Calculated properties

| formula | space group | system | method | result |
|---|---|---|---|---|
| P | - | two-dimensional crystal | EV93 | IP 4.80 eV |
| BaMgAg2V2O8 | P-3 | Nb_V center, 1 out of 6 | r2SCAN | a-axis length 5.540 angstrom; unit-cell parameter c 7.231 angstrom; average bond length at the dopant site (4 nearest neighbors) 1.850 angstrom; lattice volume change on a per-atom basis 1.351 % |
| PtSbS | P2_13 | - | r2SCAN | electronic DOS in a window of about ±0.4 eV centered on the Fermi energy 0.405 states/eV per atom |
| Mg8In3 | C2/m | (001) surface, 11.1 Å film | mBEEF | electronic DOS in a window of about ±0.2 eV centered on the Fermi energy 0.509 states/eV per atom |
| A15 Mo3Al | Pm-3n | Sn_Mo center, 1 out of 24 | HSE06 | electronic DOS in a window of about ±0.4 eV centered on the Fermi energy 0.385 states/eV per atom |
| (001) TiPd4Ni3Ge4 surface | P-42m | 12.8-Å-thick slab | PBEsol | electronic DOS in a window of about ±0.2 eV centered on the Fermi energy 0.786 states/eV per atom; degree of spin polarisation around EF 2.48 %; largest atomic spin magnetic moment 0.117 Bohr magnetons |
| Mo6SnPb | Pm-3 | - | PET-OMat-S (machine-learned potential) | average volume per atom 17.0 Å³ per atom |
| Y8Pt3PSe4 | R-3m | Co_Pt center, 1 out of 6 | PBEsol | electronic DOS in a window of about ±0.4 eV centered on the Fermi energy 0.628 states/eV per atom |